Computed values

formula & space group & case & theory & remark & top zone-centre optical mode [cm-1] \\
\hline
indium gallium selenide (InGaSe2) & R3m & - & r2SCAN+rVV10 & without LO-TO splitting & 269 \\
In3AsSb2 & Imm2 & +1.5% uniaxial strain along [100] & PBE & without LO-TO splitting & 193 \\
PbBF4I & F-43m & - & PBE & without LO-TO splitting & 988 \\
GeSi3C & R3m & - & MACE-MPA-0 (machine-learned potential) & without LO-TO splitting & 605 \\